Computed values

The (110) facet of galena (PbS) in No. 225 (12.7 Å thick film) was studied in rSCAN, where its computed minimum direct band gap equals 1.448 eV. Measurements on bulk PbS (rocksalt, Fm-3m) find a smallest direct gap of 0.41 eV (300 K).

The (100) facet of nadorite (PbSbO<sub>2</sub>Cl) (5.7 Å thick film) was studied in r2SCAN+rVV10, where its computed minimum direct band gap equals 2.300 eV.